Q: What does r²SCAN+rVV10 give for a neutral missing selenium atom (V_Se) (site 3 of 4) in TaNb₂MoSe₈ in Pmm2, No. 25 (24-atom cell, from the pure elements)?
A: The defect formation enthalpy ΔH_f is 2.40 eV.

Q: What does DFT-r2SCAN give for a neutral missing nitrogen atom (Va_N) (site 3 of 3) in Nb₄VC₂N₃ in P3m1, No. 156 (40-atom cell, from the pure elements)?
A: The defect formation enthalpy ΔH_f is 3.59 eV.

Task: estimate the r²SCAN+SOC result for a neutral missing francium atom (V_Fr) in Fr₂NbSeBr₅ in I4mm, No. 107 (36-atom cell, from the pure elements) (remark: doubtful: it includes the strain energy of another functional's geometry).
Answer: defect formation enthalpy ΔH_f 4.99 eV

Task: estimate the DFT-PBEsol result for a neutral missing gold atom (V_Au) (14-fold site) in CaPd₄Au₈ in C2/m, No. 12 (26-atom cell, from the pure elements).
Answer: defect formation enthalpy ΔH_f 0.96 eV

Q: What does DFT-PBEsol give for a neutral missing boron atom (V_B) in SrPd₃CuB in P6/mmm, No. 191 (36-atom cell, from the pure elements)?
A: The defect formation enthalpy ΔH_f is 0.93 eV.

Task: estimate the DFT (LDA) result for a neutral Ga-on-Te antisite (site 2 of 4) in In3GaTe2Se2 in P3m1 (48-atom cell, from the pure elements) (remark: doubtful: it includes the strain energy of another functional's geometry).
Answer: defect formation enthalpy ΔH_f 2.52 eV

Q: What does PET-OMat-S (machine-learned potential) give for neutral tin on the germanium site (Sn_Ge) (site 8 of 9) in ordered Sn₀.₄₃₇₅Ge₀.₅₆₂₅ in P1, No. 1 (32-atom cell, Sn-rich)?
A: The defect formation enthalpy ΔH_f is -0.01 eV.

Q: What does DFT-PBEsol give for a neutral Pt-on-Mg antisite (next to 4 Mg and 8 Pt) in Mg3Pt4Zn in I4/mmm (32-atom cell, from the pure elements) (remark: doubtful)?
A: The defect formation enthalpy ΔH_f is 1.10 eV.

Q: What does r²SCAN+D3(BJ) give for neutral germanium on the rhodium site (Ge_Rh) (site 3 of 3) in Sc₆Rh₅Ge in Immm, No. 71 (24-atom cell, from the pure elements)?
A: The defect formation enthalpy ΔH_f is 0.78 eV.

Q: What does r²SCAN+D3(BJ) give for neutral sulfur on the tin site (S_Sn) in VSnS₄ in P2/c, No. 13 (24-atom cell, from the pure elements)?
A: The defect formation enthalpy ΔH_f is 2.47 eV.

Task: estimate the r²SCAN+SOC result for the neutral gallium self-interstitial (Gaᵢ) in Sr₂Au₃Ga₆ in P31m, No. 157 (33-atom cell, from the pure elements) (remark: doubtful: it includes the strain energy of another functional's geometry).
Answer: defect formation enthalpy ΔH_f 0.94 eV

Q: What does PET-OMat-S (machine-learned potential) give for a neutral missing phosphorus atom (V_P) in In₄N₃P in P3m1, No. 156 (32-atom cell, from the pure elements)?
A: The defect formation enthalpy ΔH_f is -0.01 eV.